formula, case, theory, remark, result
InGaZnO4 in a low-density amorphous state at 4.75 g/cm³, "In atom (bonded to 5 O; 3.61 Å from the defect) at interstitial H (charge -1; as H on metal; nearest metals In at 1.8 Å, Ga at 2.8 Å, In at 3.1 Å, In at 3.1 Å and Zn at 3.2 Å)", HSE06 on r²SCAN geometries, "such values missed their lab check, which had only other elements; a learned potential made the glass; usually not the lowest form at this charge", quadrupole coupling C_Q of ¹¹⁵In 264 MHz
amorphous 5:1:6 indium-gallium-zinc oxide, "In atom (bonded to 5 O at 2.04 to 2.27 Å), quenched, defect-free, sample ID 1", HSE06 on r²SCAN geometries, "such values missed their lab check, which had only other elements; a learned potential made the glass", quadrupole coupling C_Q of ¹¹⁵In -123 MHz
amorphous In-Ga-Zn oxide (In:Ga:Zn = 4:2:3), "In atom (bonded to 5 O; 3.28 Å from the defect) at an O vacancy (charge +2; the missing O was bonded to 4 In; nearest metals In at 2.3 Å, In at 2.3 Å, In at 2.6 Å, In at 2.6 Å and In at 3.3 Å)", r²SCAN, "such values missed their lab check, which had only other elements; a learned potential made the glass", quadrupole coupling C_Q of ¹¹⁵In -109 MHz; field-gradient asymmetry η 0.62
amorphous 1:1:2 indium-gallium-zinc oxide, "In atom (with a share of the trapped electrons; neighbours O at 2.11, 2.21, 2.31 and 2.52 Å; nearest metal Ga at 2.56 Å; 3.98 Å from the defect) at interstitial H (charge -1; as a hydroxyl; nearest metals Ga at 2.5 Å, In at 2.7 Å, Ga at 2.8 Å, In at 3.0 Å and Zn at 3.1 Å)", r²SCAN, "such values missed their lab check, which had only other elements; a learned potential made the glass; the structure isn't a minimum in HSE06; metals trap two of the electrons, and in HSE06 such forms are almost never as stable as charge +1; includes a lasting rearrangement of the glass", quadrupole coupling C_Q of ¹¹⁵In -377 MHz; field-gradient asymmetry η 0.14